Calculated properties

Crystal, System, Method, Remark, Result
aqueous complexation reaction Co(H2O2)(O2)(H2O)4⁺ + HO2⁻ = Co(HO2)(H2O2)(O2)(H2O)3⁰ + H2O, "ligand, in any protonation state: peroxide", ωB97M-V/SMD//B3LYP-D4 with 12 explicit outer waters, "this method missed its lab check; the method's mean absolute error on like measurements is 1.8 log units; a ligand is largely a radical, so the oxidation state is only formal", "log10 of the complex formation constant at 25 °C 1.9; standard free energy of reaction (ΔG°_r, 25 °C) -10.6 kJ mol⁻¹"
isolated neutral Cr–Mn atom pair, "lowest electronic state found, head-on collision, by centre-of-mass energy", scalar-relativistic MP2, not checked against measurements, internuclear separation at closest approach for E = 1 eV 2.022 angstrom; internuclear separation at closest approach for E = 100 eV 0.870 angstrom; internuclear separation at closest approach for E = 300 eV 0.687 angstrom; internuclear separation at closest approach for E = 1000 eV 0.509 angstrom; internuclear separation at closest approach for E = 3000 eV 0.3457 angstrom
reaction of the silicon oxynitride model cluster Si(NH2)2(OH)-OSiH3 with aqueous HF2⁻ to break the Si–O bond, "3 further explicit waters, etchant at 1 mol/L, associative path", r2SCAN-D4/SMD//B3LYP-D4, this method missed its lab check, "free energy of the pre-reaction complex with respect to the isolated reactants at 25 °C 7.2 kJ mol⁻¹; ΔG_TS1 relative to the sum of the isolated reactants (Si–F bond making, T = 25 °C) 28.5 kJ mol⁻¹; ΔG of the first intermediate (adduct) vs. separated reactants at 25 °C -37.8 kJ mol⁻¹; ΔG(separated reactants → transition state 2) for forming the Si–O bond at 25 °C 34.3 kJ mol⁻¹; free energy of intermediate 2 (an adduct) with respect to the isolated reactants at 25 °C 16.2 kJ mol⁻¹; G(TS3, 2 H transfers) − ΣG(isolated reactants) at 25 °C 12.1 kJ mol⁻¹"
gas-phase reaction AlHI2 → AlI + HI, -, rev-vdW-DF2//PBE0-D3(BJ), the same calculation in ωB97M-V missed its lab check on main-group barriers, enthalpy of activation at 298 K for a single step 194.8 kJ mol⁻¹